With transition-state theory on HSE06-D3(BJ)//r2SCAN+rVV10 with a CCSD(T) cluster correction, we obtain for the etch step (*O)SiF2(CH3) + H2O(g) → *OH + SiF2(CH3)(OH)(g) (H2O breaking the last Si-O back bond) on OH-terminated SiO₂(101) (α-cristobalite, single silanols, 4.9 OH nm⁻²) (simulation cell of 1.63 nm²) (remark: r2SCAN+rVV10 missed its lab check on barriers) a log10 of the rate of crossing the barrier in s⁻¹ (from the gas at 1 Torr, per free site, 25 °C) of -17.0, a log10 of the rate of crossing the barrier in s⁻¹ (from the gas at 1 Torr, per free site, 250 °C) of -9.1, a log10 of the rate of crossing the barrier in s⁻¹ (from the gas at 1 Torr, per free site, 600 °C) of -4.8, a log10 of the rate constant of crossing the barrier in s⁻¹ (from the adsorbed state, 25 °C) of -16.4, a log10 of the rate constant of crossing the barrier in s⁻¹ (from the adsorbed state, 250 °C) of -4.4 and a log10 of the rate constant of crossing the barrier in s⁻¹ (from the adsorbed state, 600 °C) of 2.0.

Calculations on the etch step (*Ge)(*GeF)2GeF + H2O(g) → (*Ge)(*GeF)GeF(OH) + *GeHF (H2O breaking the Ge-Ge chain bond) on Ge(110) with a monolayer of F (one on each outermost Ge atom) (simulation cell of 1.36 nm²) with transition-state theory on rev-vdW-DF2//r2SCAN+rVV10 (remark: r2SCAN+rVV10 missed its lab check on barriers) yield a log10 of the rate of crossing the barrier in s⁻¹ (from the gas at 1 Torr, per free site, 25 °C) of -15.3, a log10 of the rate of crossing the barrier in s⁻¹ (from the gas at 1 Torr, per free site, 250 °C) of -8.1, a log10 of the rate of crossing the barrier in s⁻¹ (from the gas at 1 Torr, per free site, 600 °C) of -4.1, a log10 of the rate constant of crossing the barrier in s⁻¹ (from the adsorbed state, 25 °C) of -12.6, a log10 of the rate constant of crossing the barrier in s⁻¹ (from the adsorbed state, 250 °C) of -2.0 and a log10 of the rate constant of crossing the barrier in s⁻¹ (from the adsorbed state, 600 °C) of 3.6.